Calculated properties

Calculations on the etch step (*Si)2SnF2 + HF(g) → (*Si)SnF3 + *SiH (HF breaking the Sn-Si back bond; once the site has reacted with 1 F2; Sn in place of the reacting Si atom) on F-terminated Si(100)-(2×1) (one F per dimer atom) (1.18 nm² supercell) with r²SCAN+rVV10 yield a Sn-F distance at the transition state (a bond that the reaction forms) of 2.06 Å, a Si-H distance at the transition state (a bond that the reaction forms) of 1.74 Å, a scissile F–H bond length in the transition structure of 1.25 angstrom, a scissile Sn–Si bond length in the transition structure of 3.03 angstrom and a transition-state imaginary frequency ν‡ (lower limit) of 870 cm^-1.